First-principles data

compound	method	remark	substitutional Ta energy relative to the most stable Ta site there [eV]	relative energy of the substitutional Ta–vacancy pair on Ir sites, referenced to the most stable Ta state there [eV]
volume diffusion of tantalum in iridium	DFT-r2SCAN	this method missed its lab check	0.00	1.54